Compound; Symmetry; Case; Theory; BEEF-vdW ensemble uncertainty in the H adsorption energy [eV]; Standard deviation σ_BEEF of the binding energy of adsorbed OH [eV]; Standard deviation of E_ads(H) − E_ads(OH) over the BEEF-vdW ensemble [eV]
Au4Nb7Pd4Pt12(001) surface; Cm; slab: large; the study of adsorption in BEEF-vdW (on RPBE's structures); 0.09; 0.16; 0.17